## monoclinic Ta2O5 (C2/m)
MACE-MPA-0 (machine-learned potential) results
Hill shear modulus: 25.40 GPa
isotropic Young's modulus in the Voigt–Reuss–Hill (VRH) scheme: 67.99 GPa
VRH Poisson's ratio: 0.339
longitudinal wave speed c_L in a polycrystal: 4.324 km s⁻¹
aggregate shear-wave velocity V_S: 2.136 km s⁻¹
θ_D from elastic constants: 268.3 K
experimental value: Ta2O5 (phase not stated): shear modulus 58 GPa (effective C44 of textured sputtered film, surface acoustic waves), Young's modulus 119 GPa (film, e-beam deposited on Co-Cr substrate), Poisson's ratio 0.23 (deposited film), longitudinal speed of sound 4.8 km/s (textured sputtered film, surface acoustic waves), transverse speed of sound 2.6 km/s (textured polycrystalline sputtered film)

## monoclinic Lu2Ge2O7 (C2/m)
GGA-PBEsol results
Hill shear modulus: 51.48 GPa
isotropic Young's modulus in the Voigt–Reuss–Hill (VRH) scheme: 137.2 GPa
largest normal-mode wavenumber at the simulation cell's Brillouin-zone center: 950.9 cm^-1
VRH Poisson's ratio: 0.333
longitudinal wave speed c_L in a polycrystal: 5.512 km s⁻¹
aggregate shear-wave velocity V_S: 2.760 km s⁻¹

## monoclinic ZnMg4CdO6 (Cm)
MACE-MPA-0+D3(BJ) (machine-learned potential) results
Hill shear modulus: 37.65 GPa
isotropic Young's modulus in the Voigt–Reuss–Hill (VRH) scheme: 102.3 GPa
largest normal-mode wavenumber at the simulation cell's Brillouin-zone center: 593.7 cm^-1
energy of mixing ΔE_mix (reference states: CdZn5O6 and CdMg5O6, both in space group Cm): -3.827 meV/atom
VRH Poisson's ratio: 0.359
longitudinal wave speed c_L in a polycrystal: 6.468 km s⁻¹

## tetragonal AuRh2Y2 (P4/mbm)
MACE-MPA-0 (machine-learned potential) results
Hill shear modulus: 26.98 GPa
isotropic Young's modulus in the Voigt–Reuss–Hill (VRH) scheme: 74.60 GPa
elastic constant C11: 129.4 GPa
elastic constant C12: 105.2 GPa
elastic constant C13: 86.79 GPa
elastic constant C33: 135.6 GPa

## ZrTa3W8 (P3m1)
EAM (force field) results
Hill shear modulus: 97.21 GPa
isotropic Young's modulus in the Voigt–Reuss–Hill (VRH) scheme: 255.7 GPa
largest normal-mode wavenumber at the simulation cell's Brillouin-zone center: 268.5 cm^-1
energy of mixing ΔE_mix (reference states: TaW2 and ZrW2, both in space group P63/mmc): -13.54 meV/atom
VRH Poisson's ratio: 0.315
longitudinal wave speed c_L in a polycrystal: 4.714 km s⁻¹

## tetragonal Hg2Cd2SeTe3 (P-4m2)
GGA-PBEsol results
Hill shear modulus: 14.02 GPa
isotropic Young's modulus in the Voigt–Reuss–Hill (VRH) scheme: 38.02 GPa
elastic constant C11: 67.19 GPa
elastic constant C12: 27.45 GPa
elastic constant C13: 38.31 GPa

## tetragonal V3TiN (P4/mmm)
PET-OMAD-S (machine-learned potential) results
Hill shear modulus: 70.01 GPa
isotropic Young's modulus in the Voigt–Reuss–Hill (VRH) scheme: 188.0 GPa
VRH Poisson's ratio: 0.343
longitudinal wave speed c_L in a polycrystal: 7.086 km s⁻¹
aggregate shear-wave velocity V_S: 3.466 km s⁻¹
θ_D from elastic constants: 503.0 K

## monoclinic BiAuPtBaSb (P2_1/m)
SevenNet-l3i5 (machine-learned potential) results
Hill shear modulus: 12.27 GPa
isotropic Young's modulus in the Voigt–Reuss–Hill (VRH) scheme: 34.47 GPa
VRH Poisson's ratio: 0.405
longitudinal wave speed c_L in a polycrystal: 2.709 km s⁻¹
aggregate shear-wave velocity V_S: 1.082 km s⁻¹
θ_D from elastic constants: 121.3 K